First-principles data

hexagonal Mg₃BN₃, compare: mixture / LDA against the same mixture relaxed again / energy in LDA above the mixture of its competing phases 73 meV per atom
trigonal Ru₁₅InB₂₄ (ruthenium indium boride) [#156], compare: mixture / LDA against the same mixture relaxed again / energy in LDA above the mixture of its competing phases 107 meV per atom
tetragonal Hf₃Si (hafnium silicide) [#86], compare: mixture / LDA against the same mixture relaxed again / energy in LDA above the mixture of its competing phases 40 meV per atom
monoclinic LaZnC (lanthanum zinc carbide) [#12], compare: mixture / LDA against the same mixture relaxed again / energy in LDA above the mixture of its competing phases 19 meV per atom
tetragonal Hf₄NbN₅ (hafnium niobium nitride) [#87], compare: mixture / LDA against the same mixture relaxed again / energy in LDA above the mixture of its competing phases 26 meV per atom
beta-Mn-type Mo₃Re₂C, compare: mixture / LDA against the same mixture relaxed again / energy in LDA above the mixture of its competing phases 76 meV per atom
tetragonal intermetallic YZrBi [#139], compare: mixture / LDA against the same mixture relaxed again / energy in LDA above the mixture of its competing phases -9 meV per atom
mullite-type Bi₂Fe₄O₉, compare: mixture / LDA against the same mixture relaxed again / energy in LDA above the mixture of its competing phases 62 meV per atom
orthorhombic intermetallic Zr₂Rh₃Pd₃ [#47], compare: mixture / LDA against the same mixture relaxed again / energy in LDA above the mixture of its competing phases 38 meV per atom
MgHf3N4 [Pm-3m], compare: mixture / LDA against the same mixture relaxed again / energy in LDA above the mixture of its competing phases -21 meV per atom
Zr3GeN [Cmcm], compare: mixture / LDA against the same mixture relaxed again / energy in LDA above the mixture of its competing phases -47 meV per atom
rhombohedral intermetallic Ti₂Ta₄Al₇ [#166], compare: mixture / LDA against the same mixture relaxed again / energy in LDA above the mixture of its competing phases 60 meV per atom
monoclinic Cu₂HgSnSe₂S₂ [#5], compare: mixture / LDA against the same mixture relaxed again / energy in LDA above the mixture of its competing phases 8 meV per atom
Ta7Co6 [R-3m], compare: mixture / LDA against the same mixture relaxed again / energy in LDA above the mixture of its competing phases -159 meV per atom
rhombohedral In₆WO₁₂ (indium tungsten oxide) [#148], compare: mixture / LDA against the same mixture relaxed again / energy in LDA above the mixture of its competing phases 6 meV per atom
monoclinic AgBiTe (silver bismuth telluride) [#12], compare: mixture / LDA against the same mixture relaxed again / energy in LDA above the mixture of its competing phases 113 meV per atom
CaZrGe2O7 [C2], compare: mixture / LDA against the same mixture relaxed again / energy in LDA above the mixture of its competing phases 56 meV per atom
tetragonal Pr₂CoAl₄Si₂ (praseodymium cobalt aluminum silicide) [#139], compare: mixture / LDA against the same mixture relaxed again / energy in LDA above the mixture of its competing phases 22 meV per atom
hexagonal Ta₄AlC₃ (tantalum aluminum carbide) [#194], compare: mixture / LDA against the same mixture relaxed again / energy in LDA above the mixture of its competing phases 1 meV per atom
rhombohedral intermetallic Ba₂Pd₅Au₁₂ [#166], compare: mixture / LDA against the same mixture relaxed again / energy in LDA above the mixture of its competing phases 11 meV per atom
cubic Y₄Ge₃ (yttrium germanide) [#220], compare: mixture / LDA against the same mixture relaxed again / energy in LDA above the mixture of its competing phases -13 meV per atom
triclinic intermetallic Mg₁₃Pt₂ [#2], compare: mixture / LDA against the same mixture relaxed again / energy in LDA above the mixture of its competing phases 39 meV per atom